DFT results

Compound	Symmetry	System	Method	Remark	Ionisation energy [eV]
FrAuSe(1 0 0) surface	Cmcm, #63	10.9 Å slab	DFT (r2SCAN)	-	4.09
monoclinic AlNbO4(1 1 0) surface	-	7.2 Å slab	hybrid DFT (HSE06)	-	8.23
Na2HgSe2(1 0 0) surface	I4/mmm, #139	10.6 Å slab	DFT-PBEsol	-	3.93
AgCoF4(0 1 0) surface	Cmmm, #65	3.6 Å slab	hybrid DFT (HSE06)	not the ground state	8.50
Ag2GaBO4	I-4	(100) surface, 9.7 Å film	DFT (r2SCAN)	-	5.59
Cu2SiS3	Cmc21	(100) surface, 10.8 Å film	HSEsol	-	6.00
Cd5ZnSe6(10-10) surface	P31m, #157	6.4 Å slab	DFT-PBEsol	-	5.78
Mg2Pb3S3Se2	R3m	(11-20) surface, 8.1 Å film	hybrid DFT (HSE06)	doubtful: the cells may differ in a second way, such as a distortion that only some of them made, so their differences needn't come from the stated change	5.51